crystal; space group; system; method; calculated band-gap energy [eV]; expt.
monoclinic Pb2SiGe2; Cm, monoclinic; uniaxially strained by +2% along [100]; r²SCAN+rVV10; 0.00; -
hexagonal Sc3Pd2Sn4; P-6, hexagonal; -; rev-vdW-DF2; 0.00; -
HfS2Br2; C2/m; +3% biaxial strain in the (001) plane; HSE06+D3; 2.54; -
reidite (zirconium(IV) silicate); I41/a, tetragonal; biaxial ε∥ = +0.75%, (110) plane; HSE06; 5.99; unstrained ZrSiO4 (body-centred tetragonal, I41/amd): band gap 6.5 eV (approximate)
Ba4Zn2PNAs2; Pm; -; BLYP+D3(BJ); 0.68; -
BiAs2SbSe2Te4; Pm; -; B3LYP; 0.86; -
monoclinic Cs2Te5; C2/m, monoclinic; lattice parameters set to Rb2Te5 values; HSE12s; 1.04; -
rhombohedral CuInSi2O6; R3, rhombohedral; -; HSE06; 2.12; -
YCuSnS3; P21/m; +3% biaxial strain in the (001) plane, other dimensions held; PBEsol; 1.20; -
orthorhombic In2AlSb3; Imm2, orthorhombic; -; GW (G0W0@PBE); 0.70; -
rhombohedral CeNF; R-3m, rhombohedral; -; PBEsol; 0.99; -
monoclinic VZnCd2Al3; C2/m, monoclinic; -; HSE12; 0.00; -